First-principles data

Q: What does r2SCAN-D4//ωB97X-D3(BJ) give for gaseous HfI(NMe2)3 (name: tris(dimethylamido)iodohafnium) (remark: not checked against measurements)?
A: The VIE is 7.41 eV and the adiabatic ionization energy (AIE) is 7.19 eV.

Task: estimate the ωB97M-V//ωB97X-D3(BJ) result for the dissociation of gaseous SbOCl3⁺ into isomerized SbOCl2⁺ and atomic Cl (remark: not checked against measurements).
Answer: dissociation energy (T = 0 K) 1.70 eV

Task: estimate the r2SCAN result for tetragonal (P42/nmc) ZrO2 with N on 1.56% of the anion sites and F on 1.56% of the anion sites (variable-cell relaxation to zero stress, Zr32O62NF supercell) (remark: the same calculation in r2SCAN+rVV10 missed its lab check).
Answer: mean static dielectric constant at fixed strain 60.8, lowest principal low-frequency permittivity at constant strain, electronic plus ionic 18.5, intermediate principal value of the clamped static dielectric tensor 78.3 and maximum principal value of the clamped static dielectric tensor (constant strain) 85.6

Task: estimate the HSE06-D3//r2SCAN+rVV10 result for BuSH adsorbed on amorphous SiO2 with 2.1 OSiMe3 and 2.1 OH per nm² (not dissociated, surface concentration 0.69E14 cm-2) (remark: not checked against measurements; one small patch, and a learned potential made the glass; the surface is metastable, as it has a lower form).
Answer: electronic adsorption energy ΔE_ads, exothermic negative -0.71 eV

Task: estimate the r2SCAN result for a Zn atom (bonded to 4 O; 3.24 Å from the defect) at interstitial H (charge -1; as a hydroxyl; nearest metals Zn at 2.6 Å, In at 2.7 Å, In at 2.7 Å, Zn at 2.9 Å and In at 2.9 Å) in amorphous indium gallium zinc oxide with an atomic ratio of In:Ga:Zn = 2:1:2 (remark: such values missed their lab check; a learned potential made the glass; it may ionize in a larger cell; metals trap two of the electrons, and in HSE06 such forms are almost never as stable as charge +1).
Answer: ⁶⁷Zn quadrupolar coupling constant C_Q 18.5 MHz and EFG asymmetry parameter η 0.72

Task: estimate the ωB97M-V//ωB97X-D3(BJ) result for the gas-phase dissociative ionization e⁻ + RhCl(CO)2 → Rh(CO)2⁺ + Cl + 2 e⁻ (remark: not checked against measurements; a ground state's spin is unsure).
Answer: thermodynamic threshold (T = 0 K) 11.33 eV

Task: estimate the r2SCAN with HSE06 band edges result for Cu_Zr in ordered Hf0.5Zr0.5O2 in P-1 (ordered alloy, chemical potentials referenced to the elemental phases) (remark: not checked against measurements).
Answer: defect formation energy at mid-gap 9.65 eV and favoured charge state with the Fermi energy at the middle of the band gap -2 e

Task: estimate the r2SCAN+rVV10 result for a surface Ru atom (bonded to 9 Ru, and to N of the adsorbate; 1.2 Å below the adsorbate-free surface's top heavy atom) beside intact adsorbed 1,2,4-triazole on Ru(0001) with a quarter monolayer of atomic oxygen adsorbed at hcp hollows in a (2×2) arrangement (coverage 0.99 × 10¹⁴ cm⁻²).
Answer: minimum bond distance r_min(Ru–Ru) 2.60 Å, largest bond length d(Ru–Ru) 2.72 Å and d(Ru–N_ads) 2.14 Å

Task: estimate the scalar-relativistic Hartree-Fock result for an isolated neutral He–Cd atom pair (spin treatment: unrestricted, state: lowest found) (remark: unlike r2SCAN's).
Answer: net number of unpaired spins at a separation of 0.8 Å 2

Q: What does one-shot HSE06 on r2SCAN+rVV10 orbitals and geometries give for a free-standing (100) film of 6 cation layers cut from brookite (Pbca) TiO2 (indexed on a 9.2 × 5.4 × 5.1 Å cell, with 1 NH3 taken up on each face per 28 Å² cell) (remark: not checked against measurements; these methods wrongly put other TiO2 phases below rutile)?
A: The energy relative to bulk rutile (P42/mnm) and isolated NH3 at 0 K is 38.4 meV per cation and the bulk transformation energy from rutile (P42/mnm) to the polymorph from which the slab was cut is -42.7 meV per cation.

Task: estimate the PBE0-D3(BJ) on r2SCAN+rVV10 geometries result for the reaction Mg-O + H2O → Mg-OH + H-O of one molecule with one Mg-O bond in a-MgSiO3 (at one 1.97 Å bond picked for a low transition state and for a low product, with the attacked Mg bonded to 4 O, and the leaving O to 1 Si and 2 Mg at angles of 91° and 141° to the bond) (remark: barely checked against measurements; a learned potential made the glass; other bonds change too; probably about 0.2 eV too low, to judge by coupled cluster on molecules; the search is unsure in glasses with a metal; the attacked bond doesn't fully break; a higher saddle may lie on the way).
Answer: energy of the activated complex relative to the free gas and the bare glass -0.72 eV and ETS − E(lowest state of the molecule beside the bond) 0.78 eV

Q: What does HSE06 give for the wurtzite polymorph of AlN with P substituting for 2.08 of every 100 anions (variable-cell relaxation to zero stress, Al48PN47 supercell)?
A: The ε⊥^S (static, E ⊥ c) is 7.88 and the static dielectric tensor component ε33 at fixed strain is 9.41.